{"compound": "Zn3Si2GeS9", "system": "sheet", "method": "DFT-LDA", "remark": "doubtful: the cell and its end members may not have kept one structure", "enthalpy of mixing from the two-dimensional end members ZnSiS₃ and ZnGeS₃ of the same structure type [meV per atom]": -23.18}